DFT-LDA run on TiPtNiZn [I-4m2], -2.25% uniaxial strain along [100] finished: mean atomic volume = 13.0 Å³/atom